Calculated properties

CCSD(T)//ωB97X-D3(BJ) run on bimolecular gas-phase insertion step GeH2 + SiH(CH3)3 → CH3Si(CH3)2GeH3 (remark: the same calculation in ωB97M-V missed its lab check on activation energies; a lower saddle may exist; its basis overbinds saddles with such heavy atoms, so the barrier is probably too low) finished: activation enthalpy at 298 K (from separated reactants, singlet path) = -36.2 kJ/mol
DFT (r2SCAN) run on amorphous In-Zn oxide (In:Zn = 1:2), O atom (bonded to 1 In and 2 Zn; to 2 In and 2 Zn without the defect; 3.21 Å from the defect) at interstitial H (charge -1; as H on metal; nearest metals Zn at 1.6 Å, Zn at 1.9 Å, In at 2.2 Å, Zn at 3.0 Å and In at 3.4 Å) (remark: such values missed their lab check; a learned potential made the glass; usually not the lowest form at this charge) finished: quadrupole coupling C_Q of ¹⁷O = 4.36 MHz, field-gradient asymmetry η = 0.38
LAK ΔSCF on r2SCAN geometries run on amorphous Ga-Zn-O with Ga:Zn = 1:2, defect-free, quenched sample 6 (remark: such values missed their lab check; a learned potential made the glass) finished: change in the mean binding-energy difference O 1s less Ga 2p (relative to crystalline β-Ga2O3) = -0.13 eV, change in the mean binding-energy difference O 1s less Zn 2p (relative to crystalline ZnO) = -0.19 eV
r2SCAN+rVV10//rev-vdW-DF2 run on reaction RhF6* + Zn* → RhF5* + ZnF* on Rh(111) precovered with 15.9 Zn per nm², 1.01 nm² cell (remark: the same calculation in rev-vdW-DF2 missed its lab check on clean surfaces' barriers; it may split as it lands; the barrier may be too low, as DFT didn't follow the whole path; a lower minimum lies just before the saddle; DFT didn't follow the whole path; the slab's lower magnetic state isn't used; the top lies below the separated reactants or products) finished: activation barrier from the separately adsorbed reactants = -0.18 eV
RPBE on r2SCAN geometries run on interstitially incorporated Bi in amorphous Ti37Al27C36, relaxed from the largest voids, mean over sites (remark: the same calculation in r2SCAN missed its lab check; a learned potential made the glass; other atoms move most in some hops; an estimate, as the glass settled further at some sites; single hops understate the barrier to diffusion) finished: solution energy at the easiest hop's saddle (against bulk Bi) = 3.26 eV
PBEsol ΔSCF on HSE06 geometries run on SiO2/Si3N4 interface, added Al atom (bonded to 3 N at 1.85 to 1.91 Å; 2.1 Å into the amorphous Si3N4 from the interface) at a Si dangling bond (backed by three N) with Al in place of the Si (charge -3; spin moment 1 μB; 2.1 Å into the amorphous Si3N4 from the interface) in a stack (remark: atoms' shifts narrowly missed their lab check; one small model of the interface; the mean of any spin-split line; includes a move of the unpaired electrons, which photoemission may not show) finished: core-level Al 2p binding energy (from the valence band maximum of amorphous Si3N4, calibrated to one measured line) = 70.71 eV
HSE06 at r2SCAN's lattice run on wurtzite GaN in P6_3mc, F-for-N substitution complexed with a Li-for-Ga substitution, charge 0, Cs symmetry finished: mean distance from Li to 3 N neighbours (for the defect's Li, 72-site cell, one k-point) = 1.977 Å, mean distance from F to 3 Ga neighbours (for the defect's F, 72-site cell, one k-point) = 2.142 Å
r2SCAN on r2SCAN+rVV10 geometries run on Si0.5Ge0.5(100)-(2×1), with one Cl on each dimer atom, surface Si atom (bonded to Si and 2 Ge, and to N of the adsorbate; 1.9 Å below the adsorbate-free surface's top heavy atom) beside reacted Hf(NMe2)4 (turned into C8H24ClHfN4 (with Cl from the slab, on Si)), coverage 0.82 per nm² (remark: one random arrangement of the alloy; other products may be lower) finished: Bader charge of Si (ground state) = 1.05 e